| compound | space group | functional | bulk modulus [GPa] | experiment |
|---|---|---|---|---|
| Zn₂W₃O₈ (zinc tungsten oxide) | P2₁3 | r2SCAN+U | 152 | - |
| Nb₃Al₅Ga₆MgO₂₄ | Cm | r2SCAN meta-GGA | 167 | - |
| HfZr2TiPt4 | P1 | r2SCAN meta-GGA | 181 | - |
| RbZnIn₂P₃ (rubidium zinc indium phosphide) | P4₂/mmc | r2SCAN meta-GGA | 54 | - |
| SnAs (tin arsenide) | P6₃/mmc | r2SCAN+rVV10 | 33 | - |
| wilkmanite (Ni₃Se₄) | - | r2SCAN meta-GGA | 81 | - |
| Nb₆PtGe (niobium platinum germanide) | Pm3̄ | r2SCAN meta-GGA | 198 | - |
| ordered In₀.₅Al₀.₅F₃ | R3̄ | r2SCAN meta-GGA | 30 | - |
| LaInN₂ (lanthanum indium nitride) | R3̄m | r2SCAN meta-GGA | 146 | - |
| ScIr₂In intermetallic | Fm3̄m | r2SCAN meta-GGA | 194 | - |
| Mg2PtAuSnSb | R3m | r2SCAN+rVV10 | 94 | - |
| Y2Si2O7 | P41212 | r2SCAN meta-GGA | 158 | Y2Si2O7 (γ, P21/c): bulk modulus 112 GPa (ceramic) |
| Sc₃Mg₇N₂ (scandium magnesium nitride) | P6₃/mmc | r2SCAN meta-GGA | 63 | - |
| CoCrWO6 | P312 | r2SCAN meta-GGA | 273 | - |
| Zr₄O₅N₂ | I4cm | r2SCAN meta-GGA | 228 | - |
| Pb₂Ag₃Ge₃As₆ | I4̄3m | r2SCAN meta-GGA | 59 | - |
| NaGaTe₃ (sodium gallium telluride) | Pnma | r2SCAN+rVV10 | 23 | - |
| Pd2CuZn2Al | P4/mmm | r2SCAN meta-GGA | 153 | - |
| Cu₂ZnO₂ (copper zinc oxide) | P4₁2₁2 | r2SCAN meta-GGA | 120 | - |
| IrTe3 | Pca21 | r2SCAN+rVV10 | 73 | - |
| Y2BiGaO5 | P-6m2 | r2SCAN meta-GGA | 140 | - |
| LiAg2SbSeS3 | Pmn21 | r2SCAN meta-GGA | 38 | - |
| Rb12Th6Se19 | P1 | r2SCAN+rVV10 | 30 | - |
| BaGa₁₂O₁₉ (barium gallium oxide) | P6₃mc | r2SCAN meta-GGA | 186 | - |
| Sc₂Si₂O₇ | P2₁/c | r2SCAN+rVV10 | 163 | - |
| SnTl₂TeS₂ | Cmcm | r2SCAN+rVV10 | 26 | - |
| Pb₄Bi₃ intermetallic | R3̄ | r2SCAN+rVV10 | 39 | - |
| Hf₂BeB (hafnium beryllium boride) | Amm2 | r2SCAN meta-GGA | 157 | - |
| Hf₂GaC (hafnium gallium carbide) | P6₃/mmc | r2SCAN meta-GGA | 150 | - |
| NiCuAl₃ intermetallic | Cmcm | r2SCAN meta-GGA | 131 | - |
| Dy₂Fe₁₂As₇ (dysprosium iron arsenide) | P6̄ | r2SCAN meta-GGA | 108 | - |
| TiNb₂C₃ (titanium niobium carbide) | I4₁/amd | r2SCAN meta-GGA | 298 | - |